Formula	Symmetry	measured	Functional	Remark	Result
LaSF	P-6m2	LaSF (tetragonal PbFCl type, P4/nmm): density = 5.581 g/cm³ (X-ray density)	DFT (r2SCAN)	-	hull distance 70 meV per atom; cohesion energy 5.98 eV atom⁻¹; mass density 5.28 g/cm^3
intermetallic VNi14Zn	P4/mmm, no. 123	-	DFT (r2SCAN)	-	magnetization M 0.44 μB per atom
thallium silver uranium selenide Tl2Ag2USe4	C2/m, no. 12	-	r2SCAN+rVV10	-	magnitude of the spin contribution to the uranium magnetic moment in the presence of SOC 1.85 Bohr magnetons
C10H6I2	Cc, no. 9	-	r2SCAN + spin-orbit coupling	-	Eg (r2SCAN+SOC) 1.48 eV
Rb2NaTlP2	Ibam	-	r2SCAN+rVV10	-	electron effective mass me* along the c direction 0.22 m_0; electron effective mass along the a axis 0.27 m_0; effective electron mass in the b direction 0.33 m_0
intermetallic Ta4WIr5	P4/mmm, no. 123	-	DFT (r2SCAN)	-	Vzz(W) 8.68 ×10²¹ V/m²; quadrupole asymmetry parameter for tungsten 0.00
thallium chromium plutonium sulfide Tl2CrPuS4	P2/m, no. 10	-	DFT (r2SCAN)	-	enthalpy of formation -1.12 eV atom⁻¹
CaCd2NpO6	R3	-	DFT (r2SCAN)	-	V/N 14.1 A^3/atom
titanium palladium antimonide TiPd6Sb	P4/mmm, no. 123	-	DFT (r2SCAN)	-	titanium 3d occupation number per atom 2.6; band center ε_3d − EF of occupied Ti states -2.77 eV; palladium 4d occupation number per atom 9.3; band center ε_4d − EF of occupied Pd states -3.29 eV; antimony 5s occupation number per atom 1.6; band center ε_5s − EF of occupied Sb states -10.18 eV
C8H16HgMnN12S8	I-4, no. 82	-	r2SCAN+rVV10	-	mass density 2.19 g/cm^3
intermetallic Mg2Ir3Zn3	Amm2, no. 38	-	DFT (r2SCAN)	-	volume-specific absorption cross-section σ_abs/V of a small sphere in H₂O (400–700 nm) 21 μm²/μm³; volume-specific absorption cross-section σ_abs/V of a small sphere in H₂O (700–1350 nm) 5.7 μm²/μm³
intermetallic SrZn4	I4/mmm, no. 139	-	DFT (r2SCAN)	metallic, and in good metals electrons carry most of the heat	B/G ratio 2.33; compressional wave velocity 3.88 km s⁻¹; vt 2.03 km s⁻¹; mean sound velocity vm 2.27 km s⁻¹; Debye temperature θD 249 K; lower limit of lattice thermal conductivity 0.60 W m⁻¹ K⁻¹
intermetallic Y3In	P63/mmc, no. 194	-	DFT (r2SCAN)	-	elastic constant C11 86.6 GPa; elastic constant C12 33.7 GPa; elastic constant C13 29.6 GPa; elastic constant C33 96.7 GPa; elastic constant C44 32.9 GPa
intermetallic Ti2MnCo	Fm-3m, no. 225	-	DFT (r2SCAN)	-	titanium 3d occupation number per atom 2.9; band center ε_3d − EF of occupied Ti states -2.16 eV; manganese 3d occupation number per atom 6.1; band center ε_3d − EF of occupied Mn states -1.46 eV; cobalt 3d occupation number per atom 7.8; band center ε_3d − EF of occupied Co states -2.41 eV
intermetallic Hf4ZnAl	C2/m, no. 12	-	DFT (r2SCAN)	-	bulk modulus 117 GPa
intermetallic Y6MgRu5	Immm, no. 71	-	DFT (r2SCAN)	-	average Bader volume of Y 15.3 Å³; average Bader volume of Mg 10.0 Å³; average Bader volume of Ru 28.7 Å³